First-principles data

At the PBEsol level, the 180° DW on (100) in tetragonal PbTiO3 (remark: the same calculation in r2SCAN+rVV10 missed its lab check) shows a wall width 2ξ of a tanh profile of 2.5 Å.
At the r²SCAN level, the 180° DW on (100) in tetragonal BaTiO3 (at -0.5% biaxial strain perpendicular to the polar axis) (remark: the same calculation in r2SCAN+rVV10 missed its lab check) shows a wall width 2ξ of a tanh profile of 2.2 Å.